Computed values

Calculations on a substitutional Mn impurity at the Ga site (MnGa) in GaN (charge +2, spin 1, about C3v symmetry, nucleus: Ga with 4 N at 1.94 to 1.97 Å, 6.08 Å from the atom with the most spin, mean of 6 alike) with r2SCAN on HSE06 geometries yield a nuclear quadrupole coupling constant (NQCC) of gallium-69 of 6.65 MHz and a ∫(ρ↑ − ρ↓) dV over the atom's Voronoi cell of 0.000 electrons.